According to r²SCAN-D4//ωB97X-D3(BJ), gaseous B(tBu)Cl2 (name: (tert-butyl)dichloroborane) has an AIE of 9.26 eV.
According to ωB97M-V//ωB97X-D3(BJ), gaseous ZnClI (name: chloroiodozinc) (remark: not checked against measurements) has an AIE of 9.91 eV and an EA_ad of 1.22 eV.
At the r²SCAN-D4//ωB97X-D3(BJ) level, gaseous PH2(tBu) (name: (tert-butyl)phosphine) (remark: not checked against measurements) shows an AIE of 8.34 eV.
At the B2GP-PLYP-D3(BJ)//ωB97X-D3(BJ) level, gaseous Zn(NEtMe) (name: (ethylmethylamido)zinc) (remark: not checked against measurements; the ion is at best metastable) shows an AIE of 7.17 eV.